First-principles data

At the r2SCAN level, TbRu2CP (Cmcm) shows a N(EF) of 0.30 per eV per atom.
According to r2SCAN, La2Nb2O5S2 (I4/mmm) has a N(EF) of 0.19 per eV per atom.
According to r2SCAN+rVV10, Ba2CaTe2 (P4/mbm) has a N(EF) of 0.14 per eV per atom.
At the r2SCAN level, Y2Fe2Al (Immm) shows a N(EF) of 0.68 per eV per atom.
At the r2SCAN level, ordered YNi2As1.5P0.5 (P-4m2) shows a N(EF) of 0.32 per eV per atom.
According to r2SCAN, V3Ag (Cmmm) has a N(EF) of 0.93 per eV per atom.
At the r2SCAN+U level, MoO2Te (P-1) shows a N(EF) of 0.20 per eV per atom.
According to r2SCAN, LaRhPdIn2 (P4/nmm) has a N(EF) of 0.57 per eV per atom.
At the r2SCAN level, HfCuGe2 (P4/nmm) shows a N(EF) of 0.36 per eV per atom.
According to r2SCAN+U, Cs2Pu2Cl7 (Cmmm) has a N(EF) of 0.76 per eV per atom.
At the r2SCAN+U level, Ba2NiO4 (I4/mmm) shows a N(EF) of 0.48 per eV per atom.
At the r2SCAN level, Y2CoPd (P4/mmm) shows a N(EF) of 0.45 per eV per atom.